Computed values

With HSE06 hybrid DFT, we obtain for monoclinic Nb7 Ta2 (space group No. 12) a density of states N(E) averaged over approximately E$_{F}$ ± 0.2 eV of 1.191 states/eV per atom.
Calculations on the (311) surface of Ag (space group Fm-3m) (7.3 Å film) with r2SCAN meta-GGA yield a density of states N(E) averaged over approximately E$_{F}$ ± 0.2 eV of 0.254 states/eV per atom.
Calculations on the (010) surface plane of monoclinic Ag4 Al3 (space group No. 8) (5.9 Å film) with r2SCAN meta-GGA yield a density of states N(E) averaged over approximately E$_{F}$ ± 0.2 eV of 0.332 states/eV per atom.
Calculations on the (001) surface plane of tetragonal As1 La1 Zr1 (space group No. 129) (8.2 Å film) with DFT (PBEsol) yield a density of states N(E) averaged over approximately E$_{F}$ ± 0.2 eV of 1.391 states/eV per atom.
Calculations on the (10$\bar{1}$0) surface plane of trigonal Ag1 Cu2 Sb2 Sr1 (space group No. 164) (7.6 Å film) with r2SCAN meta-GGA yield a density of states N(E) averaged over approximately E$_{F}$ ± 0.2 eV of 0.421 states/eV per atom.
With HISS+SOC, we obtain for the (100) surface of LaInO (space group P4/nmm) (10.1 Å film) a density of states N(E) averaged over approximately E$_{F}$ ± 0.2 eV of 0.175 states/eV per atom.
Calculations on the (10$\bar{1}$1) surface plane of hexagonal Au3 Cu1 (space group No. 194) (10.1 Å film) with WC yield a density of states N(E) averaged over approximately E$_{F}$ ± 0.2 eV of 0.291 states/eV per atom.
Calculations on Ir3Ga2Al (space group P4/mmm) with optB88-vdW yield a density of states N(E) averaged over approximately E$_{F}$ ± 0.2 eV of 0.376 states/eV per atom.
Calculations on the (010) surface plane of orthorhombic Ag1 Ca6 Pt5 (space group No. 65) (7.3 Å film) with DFT (PBEsol) (remark: doubtful: the k-mesh, or the interpolation on it, may be too coarse) yield a density of states N(E) averaged over approximately E$_{F}$ ± 0.2 eV of 0.275 states/eV per atom.
With r2SCAN meta-GGA, we obtain for the (100) surface of Sn2HgBi2 (space group P4/mbm) (12.9 Å film) a density of states N(E) averaged over approximately E$_{F}$ ± 0.2 eV of 0.263 states/eV per atom.
With DFT (PBEsol), we obtain for the (0001) surface plane of trigonal Mo2 Ti1 (space group No. 164) (8.3 Å film) a density of states N(E) averaged over approximately E$_{F}$ ± 0.2 eV of 1.027 states/eV per atom.
With HSE06 hybrid DFT, we obtain for tetragonal Nb4 W5 (space group No. 139) a density of states N(E) averaged over approximately E$_{F}$ ± 0.2 eV of 0.509 states/eV per atom.
With DFT-LDA, we obtain for the (110) surface plane of tetragonal Au1 Ni2 Pt3 (space group No. 123) (3.9 Å film) a density of states N(E) averaged over approximately E$_{F}$ ± 0.2 eV of 1.649 states/eV per atom, a spin polarization near the Fermi level of -50.51 % and a largest atomic spin magnetic moment of 0.852 μ_B.
Calculations on the (010) surface plane of orthorhombic diniobium carbide (space group No. 62) (7.7 Å film) with DFT (PBEsol) yield a density of states N(E) averaged over approximately E$_{F}$ ± 0.2 eV of 0.713 states/eV per atom.
Calculations on VMoFe2 (space group P4/mmm) with r2SCAN-L yield a density of states N(E) averaged over approximately E$_{F}$ ± 0.2 eV of 0.540 states/eV per atom and an average Fermi velocity of 3.600 10⁵ m/s.
With v2-sregTM, we obtain for orthorhombic Ge1 Ni5 (space group No. 65) a density of states N(E) averaged over approximately E$_{F}$ ± 0.2 eV of 0.968 states/eV per atom, a spin polarization near the Fermi level of -48.51 % and a largest atomic spin magnetic moment of 0.379 μ_B.
Calculations on the (110) surface plane of cubic Al2 Cu1 Ni1 (space group No. 225) (10.3 Å film) with vdW-DF2 yield a density of states N(E) averaged over approximately E$_{F}$ ± 0.2 eV of 0.355 states/eV per atom.
With HSE06 hybrid DFT, we obtain for the (100) surface plane of monoclinic Sn2 Sr1 Zn2 (space group No. 11) (18.7 Å film) a density of states N(E) averaged over approximately E$_{F}$ ± 0.2 eV of 0.184 states/eV per atom.
Calculations on a (110) film of Co2 Si1 Zn1 (about 11 Å thick (on the ordered crystal's own axes), with Ir for the outermost Co) with rev-vdW-DF2 yield a density of states N(E) averaged over approximately E$_{F}$ ± 0.2 eV of 0.543 states/eV per atom.
With DFT (PBEsol), we obtain for the (11$\bar{2}$0) surface plane of hexagonal Pt1 Ru5 (space group No. 187) (8.1 Å film) a density of states N(E) averaged over approximately E$_{F}$ ± 0.2 eV of 1.399 states/eV per atom.
With SCAN+rVV10, we obtain for the (100) surface of YTi2Ga2 (space group I4/mmm) (8.0 Å film) a density of states N(E) averaged over approximately E$_{F}$ ± 0.2 eV of 0.753 states/eV per atom, a spin polarization near the Fermi level of 24.13 % and a largest atomic spin magnetic moment of 1.252 μ_B.
Calculations on the (101) surface plane of tetragonal Pd1 Ta5 W4 (space group No. 123) (12.7 Å film) with DFT (PBEsol) yield a density of states N(E) averaged over approximately E$_{F}$ ± 0.2 eV of 0.805 states/eV per atom.
With rVV10, we obtain for a sheet of monoclinic Mo1 Se2 Te2 V1 (space group No. 6) (2 layers) a density of states N(E) averaged over approximately E$_{F}$ ± 0.2 eV of 0.583 states/eV per atom, a spin polarization near the Fermi level of -32.15 % and a largest atomic spin magnetic moment of 0.714 μ_B.
Calculations on the (110) surface of La8AgCu2 (space group C2/m) (14.9 Å film) with HSE06 hybrid DFT yield a density of states N(E) averaged over approximately E$_{F}$ ± 0.2 eV of 0.899 states/eV per atom.
With r2SCAN meta-GGA, we obtain for tetragonal Ga1 Rh2 Si1 Y1 (space group No. 129) a density of states N(E) averaged over approximately E$_{F}$ ± 0.2 eV of 0.585 states/eV per atom.
With DFT-LDA, we obtain for the (100) surface plane of tetragonal Cu5 Ni2 Pt1 (space group No. 139) (9.0 Å film) (remark: doubtful) a density of states N(E) averaged over approximately E$_{F}$ ± 0.2 eV of 1.123 states/eV per atom.
With DFT (PBEsol), we obtain for the (100) surface plane of tetragonal Ir1 Nb1 Sr1 (space group No. 129) (6.8 Å film) a density of states N(E) averaged over approximately E$_{F}$ ± 0.2 eV of 1.400 states/eV per atom.
With r2SCAN+SOC, we obtain for the (100) surface plane of tetragonal Ba1 Ca1 Zn1 (space group No. 107) (13.5 Å film) a density of states N(E) averaged over approximately E$_{F}$ ± 0.2 eV of 0.990 states/eV per atom.
Calculations on the (100) surface plane of monoclinic Mo3 Si4 Ti2 (space group No. 14) (12.3 Å film) with AM05 yield a density of states N(E) averaged over approximately E$_{F}$ ± 0.2 eV of 0.733 states/eV per atom.
With HSE06 hybrid DFT, we obtain for the (001) surface of V11Ru (space group Immm) (6.2 Å film) a density of states N(E) averaged over approximately E$_{F}$ ± 0.2 eV of 0.928 states/eV per atom.
With HSE12s, we obtain for the (110) surface plane of monoclinic Ni2 Pd1 Sn4 (space group No. 12) (11.6 Å film) a density of states N(E) averaged over approximately E$_{F}$ ± 0.2 eV of 0.460 states/eV per atom.
With vdW-DF2, we obtain for rhombohedral Sc2 Se1 Si1 (space group No. 166) a density of states N(E) averaged over approximately E$_{F}$ ± 0.2 eV of 0.207 states/eV per atom and an average Fermi velocity of 5.039 10⁵ m/s.